a-InGaZnO (In:Ga:Zn = 3:2:1), In atom (bonded to 5 O; 3.62 Å from the defect) at an O vacancy (charge 0; the missing O was bonded to 1 In, 1 Ga and 1 Zn; nearest metals Zn at 1.5 Å, Ga at 1.7 Å, In at 2.5 Å, In at 3.1 Å and Ga at 3.4 Å) by DFT-r2SCAN (remark: not checked against measurements; a learned potential made the glass; with the core hole its sign may differ) → initial-state ΔBE(In 1s) vs. the In mean in the defect-free film 0.18 eV, initial-state In 1s core-level shift (CLS) from the same atom's binding energy in the pristine structure 0.02 eV
reaction of Sn(CH3)2I2 with HI to form Sn(CH3)I3 and CH4 in the gas phase by ωB97X-D3(BJ) → bond length r(Sn–C) (reactant 1, reacting bond) 2.11 Å, Mayer bond order in reactant 1 of the Sn–C bond involved in the reaction 1.07, first reactant's Hirshfeld charge on tin 0.43 e, H–I bond length (reacting bond, second reactant) 1.61 Å, BO_Mayer(H–I) of the reacting bond in reactant 2 0.99
an O vacancy near the interface of Al2O3 on Ga-terminated GaAs(001), 0.1 Å into the amorphous Al2O3 from interface 1, the upper cation-terminated (001) face of GaAs against Al2O3 by HISS (remark: one site in one model; one charge is only metastable; includes a wider rearrangement of the stack; a lower structure may be missing; the same calculation in HSE06 missed its lab check) → ε(+2/+1) − E_VBM, GaAs 1.70 eV
a-InGaZnO (In:Ga:Zn = 2:3:1), In atom (bonded to 6 O; 3.24 Å from the defect) at interstitial H (charge -1; as H on metal; nearest metals Ga at 1.5 Å, Ga at 2.5 Å, Ga at 2.7 Å, In at 2.9 Å and In at 3.2 Å) by DFT-r2SCAN (remark: not checked against measurements; a learned potential made the glass; usually not the lowest form at this charge; without the cell's charged background, about 0.2 eV higher per unit of positive charge; with the core hole its sign may differ) → initial-state ΔBE(In 1s) vs. the In mean in the defect-free film -0.09 eV, initial-state In 1s core-level shift (CLS) from the same atom's binding energy in the pristine structure 0.06 eV
the aqueous cleavage of the Si-C bond of Si(OSiH3)2(OH)-CH3 (a cluster model of a low-k organosilicate) by water (helped by ethylenediamine), 3 further explicit waters, etchant at 1 mol/L, associative path by ωB97M-V/SMD//B3LYP-D4 (remark: this method missed its lab check) → Gibbs free energy of the reactant complex relative to the separated reactants at 25 °C 12.6 kJ mol⁻¹, relative Gibbs energy of TS1 (Si-O bond forming and H transfer, 25 °C, separated reactants taken as zero) 56.9 kJ mol⁻¹, Gibbs free energy of the intermediate (adduct) relative to the separated reactants at 25 °C 45.3 kJ mol⁻¹, ΔG‡(TS2) with respect to the separated reactants for Si–C scission with H transfer at 25 °C 153.0 kJ mol⁻¹, ΔG(separated reactants → product complex) at 25 °C -86.2 kJ mol⁻¹
SiH4 on Si-terminated NiSi2(111) with a preadsorbed CH2CHCH2 density of 5.2 × 10¹⁴ cm⁻², cell cross-section 1.15 nm^2 by optB88-vdW//rev-vdW-DF2 (remark: the same calculation in rev-vdW-DF2 missed its lab check on clean surfaces; the surface itself rearranges; the layer has a lower arrangement that the search missed; the search may have missed a lower arrangement of the layer) → adsorption energy (negative values indicate binding) -0.33 eV, adsorption energy difference from the bare surface (positive if weaker) -0.07 eV
amorphous Ga-Zn oxide (Ga:Zn = 1:1), O atom (neighbours Ga at 1.90 Å (which has 4 O), Zn at 2.01 Å (4 O), Zn at 2.06 Å (4 O), Zn at 2.12 Å (4 O)), defect-free, quenched sample 8, 1 eV broadening, energy scale calibrated to ZnO's measured peak by r²SCAN with half a core hole (remark: such values missed their lab check; a learned potential made the glass) → photon energy at which the O K-edge absorption cross section first reaches 0.25 Mb 532.69 eV, E_centroid (O K-edge XAS, 528–548 eV) 538.80 eV, O K-edge NEXAFS peak position (1st of 2) 535.1 eV, position of the 2nd of 2 oxygen K-edge absorption peaks 538.0 eV
reaction Zr(cyclo[C(CH2)CHCHCHCH])(CH3O)(MeCp)(CH3)* → Zr(CH3O)(MeCp)(CH3)* + cyclo[C(CH2)CHCHCHCH]* on Si-terminated ZrSi2(021) (axes c < a < b) by rev-vdW-DF2 (remark: this method missed its lab check) → forward activation barrier from the adsorbed reactant 1.39 eV
C (carbon) (space group Fd-3m), point defect Au_C, charge 0, spin 3/2, about Td symmetry, nucleus: C with 3 C at 1.49 Å and 1 Au at 1.91 Å, 1.91 Å from the atom with the most spin, mean of 4 alike by DD-PBE0 on HSE06 geometries → ¹³C Fermi contact term a 13.9 MHz, b(¹³C) (where A∥ = a + 2b) 14.7 MHz, site spin magnetisation (Voronoi-cell integration) 0.370 electrons
gas-phase reaction RuCp2 + Si(OH)(OSiH3)3 → RuCp(OH) + Si(OSiH3)3(cyclo[CHCHCHCHCH]), second reactant: a molecular model of a lone silanol; surface modeled: silica by PBE0-D3(BJ)//ωB97X-D3(BJ) (remark: not checked against measurements; another of the model's groups binds in the highest saddle, which may lie too low) → singlet TS enthalpy at 298 K with respect to the isolated reactants (step 2 of 2) 263.9 kJ mol⁻¹
zircon-type ZrSiO4, point defect H_i, spin state with total moment 0 μB for defect charge +1 and 1 μB for defect charge 0 by HISS (remark: one charge is never the lowest (negative U); such values missed their lab check) → lattice relaxation energy in charge state +1, starting from the relaxed structure of charge state 0 0.99 eV, HR factor, q = +1, starting at the q = 0 geometry 16, energy of the effective phonon mode at charge +1, 1D configuration coordinate for the +1/0 transition 55 meV, lattice relaxation energy in charge state 0, starting from the relaxed structure of charge state +1 0.96 eV, HR factor, q = 0, starting at the q = +1 geometry 16, energy of the effective phonon mode at charge 0, 1D configuration coordinate for the +1/0 transition 53 meV
Al4Sb3As (space group P-43m), point defect Co_Al, ordered alloy by r²SCAN+rVV10 with HSE06 band edges (remark: this method missed its lab check) → max. stable charge state q 0.00 e, minimum stable charge state -1 e